Calculated properties

[HSE] hexagonal Sc₃CoGa₃Ge₂ in P6̄2m, #189, +0.75% uniaxial strain along [1-100]: calculated band gap = 0.00 eV
[HSE06+D3(BJ)] monoclinic TaMoReSe₆ in Cm, #8: calculated band gap = 0.99 eV